α-Al2O3 (R-3c), C on O's site, charge +3, spin 1/2, about C1 symmetry, nucleus: O with 1 C at 1.43 Å and 3 Al at 1.95 to 2.07 Å, 1.43 Å from the atom with the most spin by DD-PBE0 on HSE06 geometries => isotropic ¹⁷O hyperfine coupling a -9.48 MHz, axial ¹⁷O hyperfine coupling b (A∥ = a + 2b) -13.0 MHz, quadrupole coupling eQVzz/h of ¹⁷O -7.79 MHz, net spin on the atom (in its Voronoi cell) 0.065 electrons
α-quartz silica (P3_221, trigonal), C_O-C_O complex, charge -1, spin 1/2, about C1 symmetry, nucleus: O with 2 Si at 1.60 to 1.64 Å, 2.86 Å from the atom with the most spin by r2SCAN on HSE06 geometries (remark: in a test radical the isotropic part was over 25% off the all-electron value) => isotropic ¹⁷O hyperfine coupling a -12.2 MHz, axial ¹⁷O hyperfine coupling b (A∥ = a + 2b) -1.96 MHz
ZnO (zinc oxide), V_O, charge +1, spin 1/2, about C3v symmetry, nucleus: O with 4 Zn at 1.92 to 2.01 Å, 3.25 Å from the atom with the most spin, mean of 9 alike by HSE (remark: this charge is never the stable one) => isotropic ¹⁷O hyperfine coupling a -14.5 MHz, axial ¹⁷O hyperfine coupling b (A∥ = a + 2b) -3.67 MHz, quadrupole coupling eQVzz/h of ¹⁷O -0.86 MHz, field-gradient asymmetry η 0.19, net spin on the atom (in its Voronoi cell) 0.023 electrons, net s spin on the atom (in its PAW sphere) 0.002 electrons
InGaZnO4 (P2/m), vacancy of In, Ga and Zn ordered in rows, charge -2, spin 1/2, on the In site with 6 O at a mean 2.19 Å, about Cs symmetry, nucleus: O with 1 Zn at 2.02 Å and 2 In at 2.23 Å, with the most spin by PBEsol on HSE06 geometries => isotropic ¹⁷O hyperfine coupling a -19.3 MHz, axial ¹⁷O hyperfine coupling b (A∥ = a + 2b) -77.1 MHz, quadrupole coupling eQVzz/h of ¹⁷O -6.91 MHz, net spin on the atom (in its Voronoi cell) 0.544 electrons
monoclinic zirconia, V_Zr, charge -1, spin 1/2, about C1 symmetry, nucleus: O with 3 Zr at 2.06 to 2.11 Å, 2.89 Å from the atom with the most spin by DD-PBE0 on HSE06 geometries (remark: the state is in doubt) => isotropic ¹⁷O hyperfine coupling a -3.36 MHz, axial ¹⁷O hyperfine coupling b (A∥ = a + 2b) -2.45 MHz, quadrupole coupling eQVzz/h of ¹⁷O 0.71 MHz, net spin on the atom (in its Voronoi cell) 0.013 electrons
monoclinic hafnium oxide (P2_1/c, monoclinic), Ru_i, charge +3, spin 1/2, about Ci symmetry, nucleus: O with 1 Ru at 1.98 Å and 3 Hf at 2.19 to 2.22 Å, 1.98 Å from the atom with the most spin, mean of 2 alike by HSE => isotropic ¹⁷O hyperfine coupling a -5.13 MHz, axial ¹⁷O hyperfine coupling b (A∥ = a + 2b) -11.1 MHz, quadrupole coupling eQVzz/h of ¹⁷O -3.82 MHz, field-gradient asymmetry η 0.77, net spin on the atom (in its Voronoi cell) 0.064 electrons, net s spin on the atom (in its PAW sphere) 0.001 electrons
rutile (titanium dioxide), Al_Ti-V_O complex, charge 0, spin 1/2, about C1 symmetry, nucleus: O with 1 Al at 1.76 Å and 2 Ti at 1.84 to 2.01 Å, 2.01 Å from the atom with the most spin by DD-PBE0 on HSE06 geometries => isotropic ¹⁷O hyperfine coupling a 3.69 MHz, axial ¹⁷O hyperfine coupling b (A∥ = a + 2b) -1.12 MHz, quadrupole coupling eQVzz/h of ¹⁷O 1.35 MHz, net spin on the atom (in its Voronoi cell) 0.011 electrons
ordered Hf0.5Zr0.5O2 (Pc, monoclinic), Ga_Hf, polar orthorhombic phase, Hf and Zr in alternate (001) planes, charge 0, spin 1/2, about C1 symmetry, nucleus: O with 1 Ga at 2.03 Å, 1 Hf at 2.36 Å and 1 Zr at 2.36 Å, with the most spin by PBEsol on HSE06 geometries (remark: a lower, rearranged state exists) => isotropic ¹⁷O hyperfine coupling a -25.6 MHz, axial ¹⁷O hyperfine coupling b (A∥ = a + 2b) -87.4 MHz, quadrupole coupling eQVzz/h of ¹⁷O -8.02 MHz, net spin on the atom (in its Voronoi cell) 0.589 electrons
hexagonal La2O3 (P-3m1), vacancy of O, charge +1, spin 1/2, on the O site with 6 La at a mean 2.73 Å, about D3d symmetry, nucleus: O with 4 La at 2.30 to 2.45 Å, 2.3 Å from the atom with the most spin, mean of 6 alike by PBEsol on HSE06 geometries => isotropic ¹⁷O hyperfine coupling a -4.45 MHz, axial ¹⁷O hyperfine coupling b (A∥ = a + 2b) -0.54 MHz, quadrupole coupling eQVzz/h of ¹⁷O -0.52 MHz, net spin on the atom (in its Voronoi cell) 0.005 electrons
bixbyite yttrium oxide, N_O, charge 0, spin 1/2, about C1 symmetry, nucleus: O with 4 Y at 2.25 to 2.34 Å, 2.95 Å from the atom with the most spin by r2SCAN on HSE06 geometries (remark: in a test radical the isotropic part was over 25% off the all-electron value) => isotropic ¹⁷O hyperfine coupling a -4.14 MHz, axial ¹⁷O hyperfine coupling b (A∥ = a + 2b) -3.44 MHz
sinoite (disilicon dinitride oxide), Al_Si-V_N complex, charge +1, spin 1/2, about C1 symmetry, nucleus: O with 2 Si at 1.59 to 1.67 Å, 3.65 Å from the atom with the most spin by HSE (remark: this charge is never the stable one; not fully relaxed) => isotropic ¹⁷O hyperfine coupling a -42.5 MHz, axial ¹⁷O hyperfine coupling b (A∥ = a + 2b) -4.71 MHz, quadrupole coupling eQVzz/h of ¹⁷O -5.65 MHz, field-gradient asymmetry η 0.29, net spin on the atom (in its Voronoi cell) 0.036 electrons, net s spin on the atom (in its PAW sphere) 0.005 electrons
HfSiO4 (I41/amd), Si on Hf's site, charge -1, spin 1/2, about C1 symmetry, nucleus: O with 1 Si at 1.61 Å and 1 Hf at 2.02 Å, 2.52 Å from the atom with the most spin by r2SCAN on HSE06 geometries (remark: in a test radical the isotropic part was over 25% off the all-electron value) => isotropic ¹⁷O hyperfine coupling a -24.0 MHz, axial ¹⁷O hyperfine coupling b (A∥ = a + 2b) -4.65 MHz
cubic indium oxide, N_O-Si_In complex, charge +3, spin 1/2, on the In site with 6 O at a mean 2.19 Å, about C1 symmetry, nucleus: O with 1 N at 1.36 Å and 2 In at 2.31 to 2.35 Å, 1.36 Å from the atom with the most spin by DD-PBE0 on HSE06 geometries => isotropic ¹⁷O hyperfine coupling a -20.5 MHz, axial ¹⁷O hyperfine coupling b (A∥ = a + 2b) -35.6 MHz, quadrupole coupling eQVzz/h of ¹⁷O -11.4 MHz, net spin on the atom (in its Voronoi cell) 0.197 electrons
rutile GeO2 (P42/mnm), F on O's site next to a vacancy of Ge, charge -2, spin 1/2, about Cs symmetry, nucleus: O with 2 Ge at 1.77 to 1.78 Å, 2.79 Å from the atom with the most spin, mean of 2 alike by PBEsol on HSE06 geometries => isotropic ¹⁷O hyperfine coupling a -7.32 MHz, axial ¹⁷O hyperfine coupling b (A∥ = a + 2b) -9.06 MHz, net spin on the atom (in its Voronoi cell) 0.059 electrons
tetragonal SrTiO3 (I4/mcm), vacancy of Ti, charge -1, spin 1/2, about C1 symmetry, nucleus: O with 1 O at 1.32 Å and 2 Sr at 2.49 to 2.50 Å, part of the defect and with the most spin by HSE (remark: this charge is never the stable one; the state is in doubt; some of the distortion may be the host's own) => isotropic ¹⁷O hyperfine coupling a -47.6 MHz, axial ¹⁷O hyperfine coupling b (A∥ = a + 2b) -89.4 MHz, quadrupole coupling eQVzz/h of ¹⁷O 16.2 MHz, field-gradient asymmetry η 0.82, net spin on the atom (in its Voronoi cell) 0.516 electrons, net s spin on the atom (in its PAW sphere) 0.009 electrons